Simulation summary

r2SCAN+rVV10//rev-vdW-DF2 predicts that the reaction Mo(N(CH3)2)4* → Mo(N(CH3)2)3* + N(CH3)2* on Mo(110) precovered with 4.6 NH per nm² (cell cross-section 1.75 nm^2) (remark: the same calculation in rev-vdW-DF2 missed its lab check on clean surfaces' barriers) has a forward barrier Ea,fwd, referenced to the adsorbed reactant of 0.00 eV, an apparent activation barrier, referenced to the gas-phase reactant of -3.16 eV and a transition-state destabilization relative to the clean surface, both energies referenced to the gas (positive = less stable) of 1.19 eV.
rev-vdW-DF2 gives the surface reaction SiHF_ads → SiH_ads + F_ads on single-crystal Ru(0001) (remark: this method missed its lab check; a bond is so stretched that an adsorbate may be little more than its pieces; the barrier may be far too high, as the path may not begin at the reactant's lowest pose) a forward barrier Ea,fwd, referenced to the adsorbed reactant of 1.51 eV.